Br5K2NORu [No. 62] by r²SCAN+rVV10 => EFG tensor eigenvalue Vzz for N -2.85 ×10²¹ V/m², asymmetry parameter of the electric field gradient at N 0.07, magnitude of e²qQ/h at the N site 1.41 MHz, highest NQR transition frequency for N 1.08 MHz
GdIrBr6 [C2] by r²SCAN+rVV10 => conduction-band effective mass at 6° from [101] 0.98 mₑ, effective mass of electrons along the crystallographic b axis 4.0 mₑ, conduction-band effective mass at 7° from [10−1] 16 mₑ
Sr3O2(SO4) [Cmc21] by DFT (r2SCAN) => n(S 3p) per atom summed over filled states 1.2, sulfur 3p band centre (filled states only, valence band top at zero) -8.51 eV, n(O 2p) per atom summed over filled states 5.1, oxygen 2p band centre (filled states only, valence band top at zero) -3.57 eV
Au2K2Te4U [No. 12] by r²SCAN+rVV10 shifted to the HSE06 gap => zero-frequency electronic refractive index 2.97, high-frequency dielectric constant ε∞ 8.81, refractive index n (λ = 589 nm) 3.10, long-wavelength birefringence 0.389, Δn at 589 nm 0.149, direct absorption onset at α = 1 μm⁻¹ 1.27 eV
CsFS2Th [No. 11] by r²SCAN with spin–orbit coupling => electronic band gap at the r2SCAN+SOC level 3.37 eV
MoO33Ta12 [No. 5] by DFT (r2SCAN) => n(Ta 5d) per atom summed over filled states 2.3, tantalum 5d band centre (filled states only, valence band top at zero) -4.01 eV, n(Mo 4d) per atom summed over filled states 3.4, molybdenum 4d band centre (filled states only, valence band top at zero) -4.71 eV, n(O 2p) per atom summed over filled states 4.9, oxygen 2p band centre (filled states only, valence band top at zero) -2.79 eV
Au9Ti [No. 12] by DFT (r2SCAN) => 400–700 nm absorption cross section per volume of a sphere in water in the small-particle limit 16 μm²/μm³, 700–1350 nm absorption cross section per volume of a sphere in water in the small-particle limit 3.3 μm²/μm³
NbNi3O16P4 [No. 6] by r²SCAN+U => NN P–O separation 1.46 Å, NN Nb–O separation 1.89 Å, NN Ni–O separation 1.93 Å
FrGd2F7 [Cmmm] by DFT (r2SCAN) => hull distance 0.0 meV atom⁻¹, density 5.89 g/cm³, ΔHf (incl. SOC) -4.094 eV/atom
Ba2Rh3PtSn4 [P-4m2] by DFT (r2SCAN) => mean Bader charge on barium atoms 1.28 e, mean Bader charge on rhodium atoms -0.90 e, mean Bader charge on platinum atoms -1.08 e, mean Bader charge on tin atoms 0.31 e
thallium(III) iodate (Tl(IO3)3) [No. 148] by r²SCAN+rVV10 => volume 15 Å³ per atom
Cl4FrMnTl [No. 11] by r²SCAN+U+rVV10 => valence-band separation Ev1 − Ev2 within the VBM spin channel 0.08 eV
AsCaPt5 [No. 123] by DFT (r2SCAN) => mean Bader charge on calcium atoms 1.35 e, mean Bader charge on platinum atoms -0.36 e, mean Bader charge on arsenic atoms 0.47 e
NaO3Ru [No. 148] by DFT (r2SCAN) => me* along c 4.0 mₑ
B3IrMo3 [No. 63] by DFT (r2SCAN) => E_f -0.4 eV/atom
C6H14Cl2MnN2O4 [No. 4] by r²SCAN+rVV10 => bulk modulus K 17 GPa